DFT results

Within r2SCAN, Cu on the Mg site (site 2 of 2) in orthorhombic Mg$_6$CdZnO$_8$ (space group Cmmm, #65) (1 out of 12) is found to have a net spin magnetic moment per cell of 1 μB and a largest on-site spin moment of 0.668 μB.
The (11-20) face of rhombohedral LaZnPS (space group R-3m, #166) (film thickness 4.3 Å) was studied in r2SCAN, where its VBM depth below vacuum equals 4.76 eV.